First-principles data

Ti2WC2 (P4/mbm, tetragonal)
functional: RPA@r2SCAN
remark: doubtful: it includes the strain energy of another functional's geometry
heat of formation: -0.38 eV atom⁻¹

RbKNaSb (P63mc, hexagonal)
functional: TASK
calculated minimum direct energy gap: 2.061 eV

CaCdPH (R-3m, rhombohedral), on the lattice of CaZnPH
functional: DFT (LDA)
calculated energy gap: 0.23 eV

B3AsSb2 (Cm, monoclinic)
functional: AM05
remark: doubtful: it includes the strain energy of another functional's geometry
heat of formation: 0.61 eV atom⁻¹